Task: estimate the PET-OMat-S (machine-learned potential) result for NbWMo2O8 (P1) (remark: doubtful: it includes the strain energy of another functional's geometry).
Answer: enthalpy of mixing ΔH_mix from the Cm end members WMoO₄ and NbMoO₄ -13.89 meV atom⁻¹